Task: estimate the r2SCAN+rVV10 result for MnZn3Te4 (P-43m).
Answer: mean on site force constant (Zn) 83 N/m, mean on site force constant (Mn) 100 N/m and mean on site force constant (Te) 119 N/m

Task: estimate the r2SCAN+U result for TaFeLaCaO6 (Pc).
Answer: highest phonon frequency 765 cm-1, mean phonon frequency 313 cm-1, Debye temperature of the mean phonon frequency 600 K, widest phonon gap 62 cm-1, zero point energy 58.1 meV/atom and isochoric specific heat at 298 K 0.394 J/(g K)

Task: estimate the r2SCAN + SOC result for n-type conduction in BaPtP2O8 (C2/m).
Answer: Seebeck coefficient at 600 K (doping 1e+18 per cm³) -759 μV/K, Seebeck coefficient at 600 K (doping 1e+19 per cm³) -560 μV/K, Seebeck coefficient at 600 K (doping 1e+20 per cm³) -362 μV/K and Seebeck coefficient at 600 K (doping 1e+21 per cm³) -164 μV/K

Task: estimate the HSE06 + SOC result for n-type conduction in HgAg2SiTe4 (I-42m).
Answer: highest power factor over relaxation time (with a coefficient of at least 100 microvolt per K, 300 K) 1.2 ×10¹⁰ W/(m K² s) and highest power factor over relaxation time (with a coefficient of at least 100 microvolt per K, 600 K) 13 ×10¹⁰ W/(m K² s)

Q: What does r2SCAN + SOC give for electrons in MgZn(SO4)2 (P21/c)?
A: The highest power factor over relaxation time (300 K) is 3.1 ×10¹⁰ W/(m K² s), the highest power factor over relaxation time (600 K) is 8.6 ×10¹⁰ W/(m K² s) and the highest power factor over relaxation time (900 K) is 16 ×10¹⁰ W/(m K² s).

Q: What does r2SCAN + SOC give for holes in BaAg2SiSe2S2 (C2)?
A: The Seebeck coefficient at 900 K (doping 1e+18 per cm³) is 532 μV/K, the Seebeck coefficient at 900 K (doping 1e+19 per cm³) is 338 μV/K and the Seebeck coefficient at 900 K (doping 1e+20 per cm³) is 158 μV/K.

Task: estimate the r2SCAN result for Be2TeSe (I-42d).
Answer: mean phonon frequency (Be) 454 cm-1, mean phonon frequency (Te) 126 cm-1 and mean phonon frequency (Se) 164 cm-1

Q: What does r2SCAN + SOC give for AlDy3C (Pm-3m) (remark: The undoped crystal's own electrons and holes change the coefficient by 10 μV/K or more up to 10²⁰ per cm³ at 300 K, up to 10²¹ at 600 K and up to 10²¹ at 900 K, and the second set's often at heavier doping and lower temperature too. Those values, of which some even have their sign reversed, hang on the overlap, and on giving electrons and holes the same relaxation time. r2SCAN can close a real gap. In the DFT code and without spin-orbit coupling, HSE06 gives these bands no gap)?
A: The undoped carriers of each sign (300 K) is 9.5e+19 per cm³, the undoped carriers of each sign (600 K) is 2e+20 per cm³ and the undoped carriers of each sign (900 K) is 3.7e+20 per cm³.

Task: estimate the r2SCAN+U result for Ni2SiO4 (Fd-3m).
Answer: isochoric specific heat at 298 K 0.576 J/(g K)

Q: What does r2SCAN give for Na4GeO4 (P-1) (at 300 K)?
A: The median free path (heat carriers) is 18 nm, the median speed (heat carriers) is 3.0 km/s and the median lifetime (heat carriers) is 5.6 ps.

Q: What does r2SCAN+U give for CoZnMg6O8 (P4/mmm) (at 300 K)?
A: The frequency below which heat is carried (50%) is 68 cm-1 and the frequency below which heat is carried (90%) is 323 cm-1.

Task: estimate the r2SCAN+rVV10 result for Nb2Te3 (C2/m).
Answer: nearest neighbours (Nb–Te) 2.75 Å

Task: estimate the r2SCAN result for spinel Ga2ZnO4.
Answer: highest mode slope 4.8 cm-1/GPa, highest mode Gruneisen parameter 1.35, least Gruneisen parameter of modes from 50 cm-1 0.3 and bulk modulus 198 GPa
Experimentally, it has a bulk modulus of 233 GPa (spinel).

Task: estimate the r2SCAN+rVV10 result for GaCdSbS (R3m) (at 600 K).
Answer: lattice thermal conductivity within one 100 nm grain (a) 3.1 W/(m K), lattice thermal conductivity within one 100 nm grain (b) 3.1 W/(m K) and lattice thermal conductivity within one 100 nm grain (c) 2.3 W/(m K)

Task: estimate the r2SCAN+U and HSE06 result for CoV5O12 (P1).
Answer: largest longitudinal e 0.61 C/m², largest longitudinal d 5.6 pC/N, largest shear d 8.7 pC/N, size of hydrostatic d 4.1 pC/N, largest longitudinal g 46.1 mV m/N and largest thickness coupling k2 2.5 %

Q: What does r2SCAN+rVV10 give for GaInZnTe2Se2 (P1) (at 600 K)?
A: The frequency below which heat is carried (50%) is 31 cm-1 and the frequency below which heat is carried (90%) is 57 cm-1.

Q: What does r2SCAN+rVV10 and r2SCAN give for Cd2HgTe3 (Cmc2_1)?
A: The largest shear thickness coupling k2 is 0.5 %, the largest clamped film e31f is 0.15 C/m² and the largest harvesting figure is 0.2 GPa.

Q: What does HSE06 + SOC give for n-type conduction in SrS2 (I4/mcm)?
A: The Seebeck coefficient at 900 K (doping 1e+18 per cm³) is -746 μV/K, the Seebeck coefficient at 900 K (doping 1e+19 per cm³) is -548 μV/K, the Seebeck coefficient at 900 K (doping 1e+20 per cm³) is -352 μV/K and the Seebeck coefficient at 900 K (doping 1e+21 per cm³) is -174 μV/K.

Task: estimate the r2SCAN result for monoclinic TaRbO3.
Answer: cohesive energy with spin-orbit coupling 6.21 eV/atom

Q: What does r2SCAN give for PdSrTeO6 (P312)?
A: The rms displacement along one axis at 298 K (Sr) is 0.085 Å, the rms displacement along one axis at 298 K (Pd) is 0.064 Å, the rms displacement along one axis at 298 K (Te) is 0.065 Å and the rms displacement along one axis at 298 K (O) is 0.088 Å.

Task: estimate the r2SCAN result for Ag5Ba (P6/mmm).
Answer: rms displacement at 298 K (Ba, c) 0.146 Å, rms displacement at 298 K (Ba, perpendicular to c) 0.118 Å, rms displacement at 298 K (Ag, c) 0.102 Å and rms displacement at 298 K (Ag, perpendicular to c) 0.124 Å

Task: estimate the r2SCAN + SOC result for hole-type charge carriers in ErKO2 (R-3m).
Answer: Seebeck coefficient at 600 K (doping 1e+18 per cm³) 815 μV/K, Seebeck coefficient at 600 K (doping 1e+19 per cm³) 617 μV/K, Seebeck coefficient at 600 K (doping 1e+20 per cm³) 422 μV/K and Seebeck coefficient at 600 K (doping 1e+21 per cm³) 242 μV/K

Task: estimate the r2SCAN + SOC result for hole-type charge carriers in C3H11AlOSi (C2/c) (remark: The holes are so heavy that they may hop rather than move in bands, which the calculation assumes).
Answer: Seebeck coefficient at 300 K (doping 1e+18 per cm³) 724 μV/K, Seebeck coefficient at 300 K (doping 1e+19 per cm³) 525 μV/K, Seebeck coefficient at 300 K (doping 1e+20 per cm³) 326 μV/K and Seebeck coefficient at 300 K (doping 1e+21 per cm³) 117 μV/K

Q: What does r2SCAN + SOC give for AuSr2P (P2_1/m) (remark: The undoped crystal's own electrons and holes change the coefficient by 10 μV/K or more up to 10¹⁹ per cm³ at 900 K, and the second set's often at heavier doping and lower temperature too. Those values hang on the gap, and on giving electrons and holes the same relaxation time. r2SCAN usually makes a gap too narrow. HSE06 gives these bands a gap of 1.18 eV)?
A: The undoped Seebeck coefficient (600 K) is -424 μV/K and the undoped Seebeck coefficient (900 K) is -294 μV/K.